Simulation summary

Within r2SCAN+D3(BJ), chalcopyrite CuAlS2 (space group I-42d) (+1% uniaxial strain along [001]) is found to have a ΔE vs. the undeformed cell of 0.374 meV per atom and a uniaxial stress σ (positive in tension) of 0.671 GPa.
Within PET-OMat-S (machine-learned potential), cubic ZrAgZn2 (space group No. 225) is found to have a longitudinal sound velocity v_l (polycrystalline) of 4.381 km/s, a transverse sound velocity v_t of the polycrystalline aggregate of 2.211 km/s and a Debye temperature Θ_D from the average sound velocity of 286.8 K.
Within PBEsol, In2Al3P4Sb (space group R3m) is found to have a CBM effective mass of 0.12 m_0.
Within r2SCAN+rVV10, hexagonal GeTe2 (space group No. 186) (remark: without LO-TO splitting) is found to have a maximum zone-center phonon frequency (no LO-TO splitting) of 185 cm-1.
monoclinic Tl3TeBr (space group No. 12) (biaxial ε_∥ = -1.5%, (100) plane) was studied in WC, where its ΔE vs. the undeformed cell equals 1.102 meV per atom and its direction-averaged in-plane stress σ_ip (positive for tension) equals -0.350 GPa.
Within r2SCAN, orthorhombic Mg2SiO4 (space group No. 36) (at 10 GPa) is found to have an a-axis lattice constant of 2.724 angstrom, a cell length b of 9.209 angstrom, a c lattice constant of 9.234 angstrom, a mass density of 4.035 g/cm^3, a mean nearest-neighbour (NN) spacing of 1.823 angstrom and a smallest first-neighbour distance of silicon of 1.695 angstrom. Experiment gives Mg2SiO4 (forsterite, Pnma) at ambient pressure a density of 3.21 g/cm³ (given as specific gravity).
Within HSE12s, cubic Sr2RuAlO6 (space group No. 225) (biaxial ε_∥ = +1%, (001) plane) (remark: not the ground state) is found to have a largest on-site spin moment of 1.862 Bohr magnetons, a ΔE vs. the undeformed cell of 2.421 meV per atom and a direction-averaged in-plane stress σ_ip (positive for tension) of 3.408 GPa.
rhombohedral CsICl6 (space group No. 166) was studied in r2SCAN, where its static ε_r equals 8.